With r2SCAN, we obtain for Ho2Al3Si2 [C2/m, #12] a formation energy of -0.59 eV per atom.
With r2SCAN+rVV10, we obtain for NiGaSn [F-43m, #216] a formation energy of -0.26 eV per atom.